{"compound": "hafnium nickel lead silicide Hf₄Ni₄Pb₃Si", "space_group": "#215", "method": "SevenNet-0 (machine-learned potential)", "bulk modulus [GPa]": 139}
{"compound": "GeCSi4", "space_group": "C2221", "method": "DFT-PBE", "mean electron effective mass [m_e]": 0.25}
{"compound": "intermetallic PdNi₂(001) slab", "space_group": "#15", "system": "film 10.5 angstroms in thickness", "method": "PET-OMat-S (machine-learned potential)", "surface energy [J/m2]": 1.65}
{"compound": "Ti3Sb", "space_group": "Pm-3n", "system": "Pb substituting for Sb, 1 in 8", "method": "DFT-PBE", "density of states within about 0.4 eV of the Fermi level [states/eV per atom]": 1.506}